First-principles data

Calculations on CoIr3Sb4Te4 (space group R3) with DFT (r2SCAN) yield a formation energy per atom of -0.39 eV per atom.
With rMS-RPBEl, we obtain for Re3N (space group P-6m2) a formation energy per atom of 0.08 eV per atom.
With DFT-PBEsol, we obtain for NaBiTi2O6 (space group R3) (remark: doubtful: two programs disagree under PBEsol) a formation energy per atom of -2.50 eV per atom.
Calculations on AgCuZnSiTe4 (space group I-4) with rev-vdW-DF2 (remark: doubtful: it includes the strain energy of another functional's geometry) yield a formation energy per atom of -0.11 eV per atom.
With rMS-RPBEl, we obtain for Sc6In4AlGa (space group I4/mmm) a formation energy per atom of -0.50 eV per atom.
With DFT-PBEsol, we obtain for ZrPdGeSi (space group Pmn21) a formation energy per atom of -0.65 eV per atom.
With PET-MAD-S 1.6 (machine-learned potential), we obtain for elpasolite Rb2NaInF6 a formation energy per atom of -3.04 eV per atom.
With OFR2, we obtain for Hg2MnZnS2Se2 (space group P1) (remark: doubtful: it includes the strain energy of another functional's geometry) a formation energy per atom of -0.46 eV per atom.
With DFT (LDA), we obtain for Hf3S2Se2Te2 (space group P3m1) a formation energy per atom of -1.27 eV per atom.
With DFT-PBEsol, we obtain for Na2InSbI5Br (space group P1) a formation energy per atom of -0.92 eV per atom.
With r²SCAN+rVV10, we obtain for TaMnTe4 (space group P2/m) a formation energy per atom of -0.39 eV per atom.
Calculations on LaRhGe (space group I41md) with revTPSS (remark: doubtful: it includes the strain energy of another functional's geometry) yield a formation energy per atom of -0.86 eV per atom.